r2SCAN run on Ti-V-Ir compound Ti2V2Ir in #139 finished: magnitude of ms(V) with SOC = 0.87 μB
r2SCAN run on Ba-Au-In-Ga compound BaAu4In2Ga in #166 finished: intraband plasma frequency = 5.01 eV, Fermi velocity vF (rms) = 8.60 ×10⁵ m/s, λ × ρ0 = 17.6 ×10⁻¹⁶ Ω m², minimum plasma frequency = 2.30 eV, maximum plasma energy ħω_p = 5.91 eV, ρ0λ along the best axis = 13.0 ×10⁻¹⁶ Ω m²
r2SCAN run on Mg-Zr-Zn compound MgZr6Zn in #200 finished: L* (CIELAB colour) = 83, a* (CIELAB colour) = 0.00, CIE b* = -2, colour coordinate C* (CIELAB) = 2
r2SCAN run on zinc rhodium oxide (Zn2RhO4) in #91 finished: intraband plasma frequency = 0.39 eV, Fermi velocity vF (rms) = 0.69 ×10⁵ m/s, λ × ρ0 = 250 ×10⁻¹⁶ Ω m², minimum plasma frequency = 0.35 eV, maximum plasma energy ħω_p = 0.40 eV, ρ0λ along the best axis = 230 ×10⁻¹⁶ Ω m²
r2SCAN+rVV10 run on SrPdSb3 in Pbcm finished: bulk resistivity times mean free path along the axis where the product is largest = 126 ×10⁻¹⁶ Ω m²
r2SCAN+rVV10 shifted to the HSE06 gap run on cesium europium tantalum sulfide (CsEuTaS4) in #11 finished: refractive index n (λ → ∞) = 2.17, optical dielectric constant = 4.69, real refractive index (589 nm) = 2.41, optical birefringence (λ → ∞) = 0.144, birefringence at 589 nm = 0.320, optical absorption edge at 1 μm⁻¹ (direct transitions only) = 2.19 eV
r2SCAN run on La-Pt-Sn compound La6Pt4Sn in #63 finished: formation energy per atom = -1.10 eV per atom
r2SCAN run on V-Ni-Au compound V2NiAu in #123 finished: ε′(633 nm) = 3.4, imaginary relative permittivity (2nk) at 633 nm = 26
r2SCAN run on Mg-Ag-Zn-Al compound MgAg3ZnAl in #63 finished: mean Bader basin volume V_Bader of Mg = 5.9 Å^3, mean Bader basin volume V_Bader of Ag = 21.3 Å^3, mean Bader basin volume V_Bader of Zn = 16.1 Å^3, mean Bader basin volume V_Bader of Al = 13.4 Å^3
r2SCAN run on Ca-Cu-Ag compound Ca3CuAg in #11 finished: volume-specific absorption cross-section σ_abs/V of a small sphere in H₂O (400–700 nm) = 51 μm²/μm³, volume-specific absorption cross-section σ_abs/V of a small sphere in H₂O (700–1350 nm) = 4.5 μm²/μm³
r2SCAN run on calcium rhodium nitride (Ca2RhN2) in #139 finished: mean Bader basin volume V_Bader of Ca = 12.4 Å^3, mean Bader basin volume V_Bader of Rh = 22.4 Å^3, mean Bader basin volume V_Bader of N = 16.0 Å^3
r2SCAN run on Rh-Ir-Cu compound Rh2Ir3Cu in #15 finished: mean net atomic charge of Rh from Bader analysis = 0.03 e, mean net atomic charge of Ir from Bader analysis = -0.12 e, mean net atomic charge of Cu from Bader analysis = 0.30 e
r2SCAN+rVV10 run on Rb-Na-Ag-Bi compound RbNaAgBi in #11 finished: distance to the convex hull = 13 meV/atom, cohesive energy = 2.28 eV per atom, crystallographic density Dx = 5.48 g cm⁻³, ΔHf (incl. SOC) = -0.348 eV per atom
r2SCAN run on Sc-Pd-Pt-Ga compound Sc3Pd2PtGa3 in #189 finished: Sc 3d projected DOS at the Fermi level (states/eV per Sc atom) = 1.03, Pd 4d projected DOS at the Fermi level (states/eV per Pd atom) = 0.17, Pt 5d projected DOS at the Fermi level (states/eV per Pt atom) = 0.33, Ga 4s projected DOS at the Fermi level (states/eV per Ga atom) = 0.021, Ga 4p projected DOS at the Fermi level (states/eV per Ga atom) = 0.82
r2SCAN run on Li-Ag-Sn compound Li17Ag3Sn6 in #157 finished: ħω_p (intraband, unscreened) = 4.23 eV, minimum unscreened plasma energy over polarizations = 2.39 eV, total solar absorptance of an opaque surface = 52 %, visible light transmittance of a 10 nm film = 34 %, avg. Im ε_inter for λ from 800 to 2500 nm = 7.8
r2SCAN+U+rVV10 run on potassium strontium copper bromide (KSrCuBr5) in #15 finished: Sr quadrupolar coupling magnitude = 34.4 MHz, highest NQR transition frequency for Sr = 5.63 MHz, Vzz(Cu) = -15.6 ×10²¹ V/m², EFG asymmetry parameter η at the Cu site = 0.02, Cu quadrupolar coupling magnitude = 83.0 MHz, highest NQR transition frequency for Cu = 41.5 MHz